DFT results

## BaTa<sub>4</sub>O<sub>11</sub> [R32]
hybrid DFT (HSE06) results
calculated energy gap: 4.82 eV